DFT results

amorphous SiO2 surface with 2.1 trimethylsiloxy and 2.1 OH groups per nm², band of the symmetric Si-O stretch of OH bonded to Si (mixed with the bend of OH bonded to Si; one mode per cell), 1.5 nm² surface cell by PBEsol (remark: one small patch, and a learned potential made the glass) → mean length of the stretching bonds 1.622 Å
NO adsorbed on Ir(111) already carrying 2.9 CH2CHCH2 adsorbates per square nanometre, supercell area of 1.03 nm² by optB88-vdW//rev-vdW-DF2 (remark: the same calculation in rev-vdW-DF2 missed its lab check on clean surfaces) → adsorption energy (negative if bound) -2.25 eV, change in adsorption energy from the clean surface (positive if weaker) -0.11 eV
clean Mo(110) surface, band of the Ti-Cl stretch of Cl bonded to Mo and Ti (one mode per cell) at the reacting site after the step TiCl3* → TiCl2* + Cl* (earlier: TiCl4 dissociates at its bond to Cl), 1.1 nm² surface cell by PBEsol (remark: the product may have lower forms) → mean length of the stretching bonds 2.306 Å
unsupported (100) nanosheet comprising 6 cationic layers of orthorhombic Pca21-ZrO2, polar c axis, 1×2 surface cell (51 Å²), unpassivated, 1 Mg_Zr + 1 V_O per cell, Mg in the subsurface (second) cation layer by r2SCAN+rVV10 (remark: this method missed its lab check; the doped film is only metastable with the dopants in the middle; includes a rearrangement of a face with the dopants in the middle) → segregation energy from the film's middle (negative if favorable) -0.638 eV per Mg
aqueous Zr(OH)3-OZr(OH)3 + HF reaction (Zr–O cleavage, ZrO2 cluster model), 2 extra explicit H2O, [etchant] = 1 M, incoming ligand coordinates to the metal first by ωB97M-V/C-PCM//B3LYP-D4 (remark: this method missed its lab check; the change with temperature is unreliable; the metal has fewer neighbors than in many solids, so may react far more easily than its film; the metal may hold too few waters; ωB97M-V's barriers on metals are below measured ones; forms with a further bridge, which can be much lower, were left out) → log10 of the Eyring rate per bond in s⁻¹ (80 °C, 1 mol/L of etchant) 1.8
β-Si3N4(0001) with OH and NH coverages of 6.0 and 6.0 nm⁻², band of the symmetric N-C stretch of CH3 bonded to N (3 modes per cell) at the reacting site after the step O-H* + Hf(NMe2)4 → O-Hf(NMe2)3* + HNMe2, 1.5 nm² surface cell by PBEsol (remark: such values missed their lab check in r2SCAN+rVV10; the product may have lower forms) → harmonic wavenumber (intensity-weighted mean) 950 cm-1
non-crystalline Ga-Zn oxide of metal composition Ga:Zn = 1:1, O atom (of a hydroxyl; neighbours Ga at 1.88 Å (which has 4 O), Zn at 2.07 Å (5 O), Zn at 2.27 Å (5 O); H at 1.001 Å; 1.0 Å from the defect) at interstitial H (charge +1; as a hydroxyl; nearest metals Ga at 2.2 Å, Zn at 2.4 Å, Zn at 2.5 Å, Zn at 2.6 Å and Ga at 2.7 Å), 1 eV broadening, energies calibrated against the measured ZnO peak by r2SCAN with a full core hole (remark: such values missed their lab check; a learned potential made the glass) → onset of the O K-edge absorption (where the cross-section reaches 0.25 Mb) 534.02 eV, centroid of the O K-edge absorption (over 528 to 548 eV) 539.44 eV, peak energy of the O K-edge absorption (the only peak) 537.7 eV
solid Fe2O3 (R-3c), etch reaction 1/2 Fe2O3(s) + 3 Hhfac(g) → Fe(hfac)3(g) + 1.5 H2O(g) by HSE06-D3(BJ)//r2SCAN+rVV10 (remark: only r2SCAN+rVV10 has a lab check's verdict; another spin state is close in energy) → overall reaction energy per atom removed -0.26 eV
amorphous phase of In-Ga-Zn-O with 2:1:1 cation stoichiometry, O atom (bonded to 2 In and 1 Ga; 3.97 Å from the defect) at an O vacancy holding two H (charge 0; as two H on metals; the missing O was bonded to 3 In; nearest metals In at 1.9 Å, In at 2.1 Å, In at 2.3 Å, In at 3.1 Å and Ga at 3.4 Å) by HSE06 on r2SCAN geometries (remark: such values missed their lab check; a learned potential made the glass; the sign means little, as η is near 1) → quadrupole coupling C_Q of ¹⁷O 4.08 MHz
cubic SiC (#216), uniaxial tension along [100] superimposed on a constant hydrostatic pressure of 8 GPa, other stress components relaxed, stress and strain relative to the hydrostatic state by r2SCAN → stiffness of the softest long-wavelength acoustic wave (at 30% tensile strain) 13.4 GPa
amorphous phase of In-Ga-Zn-O with 2:1:3 cation stoichiometry, O atom (bonded to 2 Ga and 1 Zn; 3.23 Å from the defect) at an O vacancy (charge +2; the missing O was bonded to 2 In and 2 Zn; nearest metals Zn at 2.1 Å, In at 2.3 Å, In at 2.3 Å, Zn at 2.4 Å and Zn at 3.5 Å) by LAK on r2SCAN geometries (remark: such values missed their lab check; a learned potential made the glass; the sign means little, as η is near 1) → quadrupole coupling C_Q of ¹⁷O -4.11 MHz
solid Ni(C14H14) (C14H14 has SMILES C(=CCc1cc[cH-]c1)Cc1cc[cH-]c1), molecular crystal, SG P21/c, 8 f.u./primitive cell by PBE0-D4//rev-vdW-DF2 (remark: the same calculation in rev-vdW-DF2 missed its lab check on differences between like compounds) → static sublimation energy (no vibrations) 90.1 kJ/mol, sublimation enthalpy at 298 K (estimated as the static energy minus 2RT) 85.1 kJ/mol, D4 dispersion part of the static sublimation energy 98.2 kJ/mol
non-crystalline In-Zn oxide of metal composition In:Zn = 2:1, In atom (bonded to 6 O at 2.12 to 2.26 Å), quenched, defect-free, sample ID 4 by HSE06 on r2SCAN geometries (remark: such values missed their lab check, which had only other elements; a learned potential made the glass) → quadrupole coupling C_Q of ¹¹⁵In 133 MHz
amorphous phase of In-Ga-Zn-O with 3:1:2 cation stoichiometry, O atom (neighbours Ga at 1.85 Å (which has 4 O), Zn at 1.92 Å (3 O), In at 2.05 Å (5 O), Zn at 2.49 Å (6 O); 2.87 Å from the defect) at an O vacancy holding one H (charge +1; as H on metal; the missing O was bonded to 1 In and 2 Zn; nearest metals Zn at 1.9 Å, Zn at 2.0 Å, In at 2.1 Å, In at 3.3 Å and Ga at 3.4 Å) by r2SCAN ΔSCF (remark: not checked against measurements; a learned potential made the glass; without the cell's charged background, about 0.2 eV higher per unit of positive charge) → core-level O 1s binding-energy shift (relative to its element's mean in the defect-free film) 0.59 eV
fluorinated monoclinic HfO2(-111), with 18.3 F per nm², Si atom (bonded to 3 H and N; Si-N 1.75 Å; one of 2 alike) of intact adsorbed trisilylamine, coverage 0.76 per nm² by PBEsol ΔSCF on r2SCAN+rVV10 geometries (remark: its lab check passed, but had no case like this; the surface is metastable, as it has a lower form; a bond of the surface opens) → core-level Si 2p3/2 binding energy (from the vacuum level of the adsorbate-free surface, calibrated to one measured line) 106.66 eV
In on As's site near the interface of HfO2 on In-terminated InAs(001), 5.0 Å into the InAs from interface 2, the lower cation-terminated (001) face of InAs against HfO2, at a site bonded to 4 In by HISS (remark: one site in one model; includes a wider rearrangement of the stack; its depth differs with its charge; the same calculation in HSE06 missed its lab check) → effective correlation energy U (charge +3) -0.23 eV
near-interface V_N, SiO2 on the polar faces of GaN, 0.7 Å into the GaN from interface 2, the N face, (000-1), of GaN against SiO2, total charge +1, reaction: among the atoms of the N vacancy + H2, a step that breaks Ga-H and Si-H and forms Ga-H and Si-H by HISS (remark: one path at one site in one model; a more direct path may be much lower; not checked against measurements) → forward barrier 0.94 eV
amorphous Ga-Zn oxide (Ga:Zn = 1:2), Zn atom (bonded to 4 O; to 5 O without the defect; 2.16 Å from the defect) at an O vacancy (charge 0; the missing O was bonded to 1 Ga and 3 Zn; nearest metals Zn at 1.5 Å, Ga at 1.7 Å, Zn at 2.2 Å, Zn at 2.2 Å and Zn at 3.3 Å) by HSE06 on r2SCAN geometries (remark: such values missed their lab check; a learned potential made the glass) → quadrupole coupling C_Q of ⁶⁷Zn 24.4 MHz
initially bare cubic TaN(100), then modified (added F: 10.4 per nm²), recoil ejection of F from the surface, kick along the outward normal to the F atom, which has 1 F-Ta bond to the surface and is outermost, 0.77 nm² cell at 0 K, one trajectory after a recoil of 6.123 eV by r2SCAN molecular dynamics → rise of the F (at 7.21 fs) 0.53 Å, rise of the F (at 16.39 fs) 1.06 Å, rise of the F (at 28.96 fs) 1.58 Å, rise of the F (at 42.3 fs) 2.02 Å, rise of the F (at 59.14 fs) 2.50 Å
h-BN (P63/mmc), Mg on B's site next to interstitial H, at the measured lattice, charge +1, spin 1/2, about C1 symmetry, nucleus: Mg with 4 N at 1.96 to 2.12 Å and 1 H at 2.12 Å, part of the defect, 2.0 Å from the atom with the most spin by PBEsol on HSE06 geometries (remark: the isotropic part lacks core polarization) → isotropic ²⁵Mg hyperfine coupling a 5.59 MHz, axial ²⁵Mg hyperfine coupling b (A∥ = a + 2b) -0.51 MHz
amorphous In-Ga oxide (In:Ga = 1:5), O atom (bonded to 2 Ga; 1.78 Å from the defect) at interstitial H (charge +1; as a hydroxyl; nearest metals Ga at 2.5 Å, Ga at 2.6 Å, In at 2.8 Å, Ga at 2.8 Å and In at 2.9 Å) by r2SCAN (remark: such values missed their lab check; a learned potential made the glass) → quadrupole coupling C_Q of ¹⁷O -4.59 MHz, field-gradient asymmetry η 0.24
cubic ZrC (#225), Sb-for-C substitution, rich limits from the elemental reference phases or the onset of spontaneous vacancy formation, neglecting secondary compound phases by PBEsol on r2SCAN geometries (remark: not checked against measurements) → solution energy (Zr-rich, Sb from bulk Sb) 3.97 eV, solution energy (C-rich, Sb from bulk Sb) 4.94 eV
diamond cubic Si, Zn–Co complex (Zn_Si–Co_i), most stable configuration of each charge state by HSE06 → lowest principal value of the elastic dipole (positive if it expands the crystal) (charge -1, Fermi level at the valence band top) 2.3 eV, middle principal value of the elastic dipole (positive if it expands the crystal) (charge -1, Fermi level at the valence band top) 2.3 eV, highest principal value of the elastic dipole (positive if it expands the crystal) (charge -1, Fermi level at the valence band top) 4.7 eV
[Cr(C2H3O2)2(H2O)4]⁺ cation in water, octahedral, quartet, ligand bound by 2 carboxyl O; ligand, in any protonation state: acetate by B3LYP-D4/C-PCM with 12 explicit outer waters → mean bond length from Cr to the ligand's carboxyl O 1.977 Å, mean bond length from Cr to water 2.005 Å, number of hydrogen bonds donated to the outer waters 6, number of hydrogen bonds accepted from the outer waters 5